Calculated properties

HgZnS2 (P63mc, no. 186), (10-10) surface, t_film = 3.4 Å / DFT (r2SCAN) / surface energy per unit area: 0.25 J m-2
LiSbTe2 (R-3m, no. 166), V_{Li}^0, (0001) biaxial strain ε = -1% (indexed on the ordered crystal's axes), 28 atoms per cell / DFT (r2SCAN) / calculated width of the largest electronic gap close to EF: 1.050 eV / calculated E_gap (HOMO-LUMO): 0.000 eV
In2TeSe (P63mc) / MACE-MPA-0+D3(BJ) (machine-learned potential) (remark: without LO-TO splitting) / top zone-centre optical mode: 205 cm^-1
ZrV2CN2 (P3m1, no. 156), (11-20) surface, t_film = 4.5 Å / PET-OMat-S (machine-learned potential) / surface energy per unit area: 2.24 J m-2
TaSiC2 (P3m1, no. 156), P_{C} (site 1 of 6), sublattice concentration 1/24 / DFT-PBE / electronic DOS in a window of about ±0.4 eV centered on the Fermi energy: 0.170 states/eV per atom
Al7GaP4As4 (Pmm2, no. 25), Ge_{As} (next to 4 Al), x_Ge = 12.5% / DFT-PBE / a-axis length: 7.944 Å / cell length b: 7.944 Å / unit-cell parameter c: 5.637 Å / mean distance between the dopant and its 4 nearest neighbours: 2.456 Å / volumetric strain based on volume per atom: 0.295 %
K4Na4SiGe3As8 (C2, no. 5) / HSE06@PBE / calculated band-gap energy: 1.39 eV
wurtzite zinc oxide, (10-10) surface, t_film = 8.5 Å / HSE06@PBE / calculated minimum direct band gap: 2.642 eV [experimental value: bulk ZnO (hexagonal, P63mc): band gap = 3.3 eV]